{"formula": "monoclinic Rh3Cu6InSn2", "sg": "No. 12", "xc": "HISS", "density of states within about 0.4 eV of the Fermi energy [states/eV per atom]": 0.317, "E_mix (ref. RhCu2In and RhCu2Sn, both P4/mmm) [meV/atom]": -5.018}
{"formula": "orthorhombic Nb2Sn", "sg": "No. 65", "case": "at the lattice parameters of Hf2Sn", "xc": "r²SCAN+rVV10", "density of states within about 0.2 eV of the Fermi energy [states/eV per atom]": 0.620}